Simulation summary

According to HSE06 hybrid DFT, Ag on Zr's site in monoclinic ZrO2 (P21/c) (charge 0, spin 1/2, about C1 symmetry, nucleus: Zr with 7 O at 2.06 to 2.25 Å, 4.76 Å from the atom with the most spin) (remark: a lower, rearranged state exists) has a ⁹¹Zr quadrupole coupling constant CQ of -32.4 MHz, an EFG asymmetry parameter η of 0.19, a spin-up minus spin-down electron count in the atom's Voronoi cell of 0.001 electrons and a d contribution to the site's PAW-sphere spin magnetisation of 0.001 electrons.
According to r²SCAN on HSE06 geometries, La on Hf's site next to Ti on Hf's site in HfZrO4 (Pc) (polar orthorhombic phase, Hf and Zr in alternate (001) planes, charge 0, spin 1/2, about C1 symmetry, nucleus: Zr with 7 O at 2.03 to 2.24 Å, 3.21 Å from the atom with the most spin) (remark: not checked against measurements; a lower, rearranged state exists) has a ⁹¹Zr quadrupole coupling constant CQ of -30.6 MHz.
According to r²SCAN on HSE06 geometries, P_Si in zircon-type O₄SiZr (charge -2, spin 1/2, about C1 symmetry, nucleus: Zr with 8 O at 2.10 to 2.34 Å, 3.1 Å from the atom with the most spin) (remark: this charge is never the stable one) has a ⁹¹Zr quadrupole coupling constant CQ of 33.4 MHz and a spin-up minus spin-down electron count in the atom's Voronoi cell of 0.043 electrons.